At the LDA level, S on the O site (S_O) in IrO2 in P42/mnm, #136 (1 in 16) shows a D(E) averaged from about 0.4 eV below to about 0.4 eV above E_F of 0.462 states/eV per atom. At the HSE level, Pb on the Al site (Pb_Al) (next to 6 Al and 6 Mn) in MnAl2 in Cmcm, #63 (1 in 24) (remark: not the ground state) shows a D(E) averaged from about 0.4 eV below to about 0.4 eV above E_F of 0.395 states/eV per atom, a spin polarization P close to the Fermi level of -18.69 %, a M_tot per cell of 43.8 μB and a maximum site-projected spin moment of 4.054 μB. According to HSE, Sn on the Ni site (Sn_Ni) in Ti2Ni in Fd-3m, #227 (1 in 8) has a D(E) averaged from about 0.4 eV below to about 0.4 eV above E_F of 0.572 states/eV per atom. According to HSE, Zn on the Mg site (Zn_Mg) (4-fold site) in Mg2ScCu in P4mm, #99 (25% Zn) has a D(E) averaged from about 0.4 eV below to about 0.4 eV above E_F of 0.418 states/eV per atom. At the r2SCAN+SOC level, a neutral vacant Rh site (Va_Rh) in Rh3Sn7 in Im-3m, #229 (40-atom cell) shows a D(E) averaged from about 0.4 eV below to about 0.4 eV above E_F of 0.406 states/eV per atom. According to BEEF-vdW, a neutral vacant Mg site (Va_Mg) in MgTaRh2 in I4/mmm, #139 (32-atom cell) has a D(E) averaged from about 0.4 eV below to about 0.4 eV above E_F of 0.429 states/eV per atom. According to TPSS, a neutral vacant Pt site (Va_Pt) (site 4 of 4) in Mg2Pt9Ga in P4/mmm, #123 (24-atom cell) has a D(E) averaged from about 0.4 eV below to about 0.4 eV above E_F of 0.696 states/eV per atom. According to GGA-PBEsol, a neutral interstitial O atom (O_i) in HfRhSn in P-62c, #190 (36-atom cell) has a D(E) averaged from about 0.4 eV below to about 0.4 eV above E_F of 0.342 states/eV per atom. At the r²SCAN level, AlGa5P2As4 in C2/m, #12 shows a D(E) averaged from about 0.4 eV below to about 0.4 eV above E_F of 0.444 states/eV per atom, an isotropic shear modulus μ (Hill approximation) of 29.59 GPa, a Hill Young's modulus E_H of 79.60 GPa, a Poisson's ratio ν_H in the Hill approximation of 0.345, a longitudinal wave speed c_L in a polycrystal of 4.716 km/s and a transverse acoustic velocity v_T in polycrystalline form of 2.294 km/s. At the r2SCAN+rVV10 level, CaYRhGa in Amm2, #38 shows a D(E) averaged from about 0.4 eV below to about 0.4 eV above E_F of 0.655 states/eV per atom. According to SG4, Zr5Te6 in P-3m1 has a D(E) averaged from about 0.4 eV below to about 0.4 eV above E_F of 0.615 states/eV per atom. At the HISS level, Ba2AgGa3 in Fmmm, #69 shows a D(E) averaged from about 0.4 eV below to about 0.4 eV above E_F of 0.519 states/eV per atom. At the AM05 level, MoPt2 in C2/m, #12 shows a D(E) averaged from about 0.4 eV below to about 0.4 eV above E_F of 0.600 states/eV per atom. At the LDA (VWN) level, a neutral In antisite on the Pd site (In_Pd) (site 4 of 5) in MgPd14In in P4/mmm, #123 (32-atom cell) shows a D(E) averaged from about 0.4 eV below to about 0.4 eV above E_F of 1.117 states/eV per atom. At the GGA-PBEsol level, SrPt2Zn3 in P6/mmm, #191 shows a D(E) averaged from about 0.4 eV below to about 0.4 eV above E_F of 0.371 states/eV per atom. According to r²SCAN, As on the Si site (As_Si) (9-fold site) in Nb5Si3 in Fmmm, #69 (1 in 12) has a D(E) averaged from about 0.4 eV below to about 0.4 eV above E_F of 0.426 states/eV per atom.